| Formula | Case | Theory | Remark | Si-In distance at the transition state (a bond that the reaction forms) [Å] | H-In distance at the transition state (a bond that the reaction forms) [Å] | Si-H distance at the transition state (a bond that the reaction breaks) [Å] | Lower bound on the transition state's imaginary frequency [cm-1] |
|---|---|---|---|---|---|---|---|
| clean InN(0001) with a 2×2 In-adatom reconstruction | reaction SiH4(g) → SiH3* + H* (dissociative adsorption; SiH3 goes to the In adatom and H to the In rest atom) at an adatom and the nearest rest atom (bare In and bare In), periodic surface cell, 1.30 nm² | r²SCAN+rVV10 | other bonds change too | 2.85 | 1.80 | 2.09 | 147 |